DFT-LDA run on orthorhombic OsAs4 (C2221) (remark: doubtful: the gap is so narrow that the bands may be inverted) finished: average electron effective mass = 0.53 m_0
BEEF-vdW run on monoclinic Ge4S7O (Cm) finished: average electron effective mass = 0.49 m_0
GGA-PBEsol run on orthorhombic Mn2OSe (Fdd2) (remark: doubtful: it relaxed to a cell whose proportions differ from the given one's by over 8%) finished: average electron effective mass = 1.42 m_0
HSE06 hybrid DFT run on orthorhombic Pb4SSe2Te (Cmmm) (remark: doubtful) finished: average electron effective mass = 0.14 m_0
GGA-PBEsol run on trigonal InLiP (P-3m1) finished: average electron effective mass = 0.34 m_0
BLYP run on CsRbK2MgAs2 (R3m) finished: average electron effective mass = 0.23 m_0
r2SCAN meta-GGA run on tetragonal AlCa2NaS4 (I-42m) finished: average electron effective mass = 0.33 m_0
r2SCAN meta-GGA run on α-LiFeO2-type InLiO2 finished: average electron effective mass = 0.31 m_0
r2SCAN meta-GGA run on orthorhombic Mg3HgTeSe3 (Amm2) finished: average electron effective mass = 0.15 m_0
MS-B86bl run on BaPbHfZrO6 (Cm) finished: average electron effective mass = 0.46 m_0
AM05 run on cubic CoVSi (F-43m) finished: average electron effective mass = 0.33 m_0
r2SCAN meta-GGA run on monoclinic Y4N2S2Se (C2/m) finished: average electron effective mass = 1.14 m_0
r2SCAN meta-GGA run on monoclinic SnTiSc2O7 (Cm) (remark: doubtful) finished: average electron effective mass = 2.11 m_0
PBEsol+U+SOC run on rhombohedral ZnNaCl3 (R-3) finished: average electron effective mass = 0.39 m_0
GGA-PBEsol run on TeSe3O8 (C2) finished: average electron effective mass = 0.96 m_0
GGA-PBEsol run on orthorhombic CdZnI4 (P2221) finished: average electron effective mass = 0.31 m_0